{"formula": "indium dopant replacing silicon at site 2 of atomic plane 3 (coordinated by 4 Si) at the interface between silicon and amorphous Ti0.50Si0.50, sample 10", "xc": "a tunnelling model on r2SCAN (VASP, relaxed, spin orbit: False)", "base-10 logarithm of the contact resistivity in Ω·cm²": -9.03}
{"formula": "Ga for Si in plane 5 (site 3, with 1 Ge and 3 Si as neighbours) at a contact of amorphous Ti0.50(Si,Ge)0.50 on Si0.5Ge0.5, wide sample 3", "xc": "a tunnelling model on HSE06 + SOC", "base-10 logarithm of the contact resistivity in Ω·cm²": -9.16}
{"formula": "Sb substituting for Si in atomic layer 2 of the interface between amorphous Ti0.50Si0.50 and Si (site 4, coordinated by 2 Ti and 3 Si, sample 23)", "xc": "a tunnelling model on HSE06 + SOC", "base-10 logarithm of the contact resistivity in Ω·cm²": -9.26}
{"formula": "amorphous Ti0.50Si0.50 contact on Si (sample 15) with Ga in place of the Si atom at site 10 in the film (adjacent to 6 Ti and 2 Si)", "xc": "a tunnelling model on HSE06 + SOC", "base-10 logarithm of the contact resistivity in Ω·cm²": -8.62}
{"formula": "Al for Ge in plane 1 (site 3, with 2 Ti, 1 Ge and 2 Si as neighbours) at a contact of amorphous Ti0.33(Si,Ge)0.67 on Si0.5Ge0.5, sample 3", "xc": "a tunnelling model on r2SCAN (our DFT code, unrelaxed)", "base-10 logarithm of the contact resistivity in Ω·cm²": -9.22}
{"formula": "boron dopant replacing silicon at site 1 of atomic plane 5 (coordinated by 4 Si) at the interface between silicon and amorphous Ti0.50Si0.50, sample 1", "xc": "a tunnelling model on HSE06 + SOC", "base-10 logarithm of the contact resistivity in Ω·cm²": -9.20}
{"formula": "B substituting for Si in atomic layer 1 of the interface between amorphous Co0.50Si0.50 and Si (site 2, coordinated by 3 Co and 4 Si, sample 1)", "xc": "a tunnelling model on HSE06 (our DFT code, unrelaxed)", "base-10 logarithm of the contact resistivity in Ω·cm²": -9.11}